[r2SCAN+rVV10] ZnSn(Sb1−xAsx)2 (x = 0.75) (No. 122), randomly mixed alloy: enthalpy of formation = -0.19 eV/atom
[r2SCAN+U] VInO3 (No. 15), randomly mixed alloy: enthalpy of formation = -2.17 eV/atom
[r2SCAN+rVV10] Mo0.95Hf0.05Se2 (R3m), random alloy: enthalpy of formation = -0.77 eV/atom
[r2SCAN+U+rVV10] CoNi2Cl6 (No. 12): enthalpy of formation = -1.04 eV/atom
[r²SCAN] Ca0.492Sr0.508O (Fm-3m), random alloy: enthalpy of formation = -3.06 eV/atom
[r²SCAN] Cu3As0.875Sb0.125Se4 (I-42m), random alloy: enthalpy of formation = -0.20 eV/atom
[r²SCAN] monoclinic Cr3Se4 (C2/m): enthalpy of formation = -0.83 eV/atom
[r2SCAN+rVV10] Sn5Se6 (No. 12): enthalpy of formation = -0.42 eV/atom
[r²SCAN] SnO1.738S0.262 (P42/mnm), random alloy: enthalpy of formation = -1.53 eV/atom
[r2SCAN+rVV10] rock-salt BaS (Fm-3m): enthalpy of formation = -2.45 eV/atom [experiment: formation enthalpy -460 kJ/mol, or -2.384 eV/atom (298 K)]
[r²SCAN] VNi3Al2 (P4/mmm): enthalpy of formation = -0.49 eV/atom
[r2SCAN+rVV10] Bi2S1.125Se1.875 (No. 1), randomly mixed alloy (remark: The cell didn't keep the structure that is given, since its atoms moved up to 1.1 Å from their sites, so its values are those of a distorted form; The semilocal gap was 0.17 eV narrower at other k-points than at the end members' valleys, so the gap is too wide by about that): enthalpy of formation = -0.43 eV/atom